DFT results

When the jump of one host Pd atom into a neighboring Pd vacancy in Pd2Si [#189] (diffusion step of 2.97 Å between crystallographically equivalent Pd sites, Wyckoff position 3f, displacement 0.26, -0.26, 0 in lattice coordinates) is calculated with DFT (r2SCAN) (remark: not checked against measurements; the crystal distorts easily, so it may depend on the cell; may depend on the cell's size), the migration barrier is 2.40 eV. When the jump of one host Cu atom into a neighboring Cu vacancy in CuAl [C2/m] (2.54 Å jump with fractional vector 0.11, 0, -0.23, from the 2a Cu site to the 4i Cu site whose nearest neighbor is Al at 2.49 Å, cell with β = 125°) is calculated with DFT (r2SCAN) (remark: not checked against measurements), the migration barrier is 1.22 eV and the energy barrier for the reverse jump is 0.88 eV.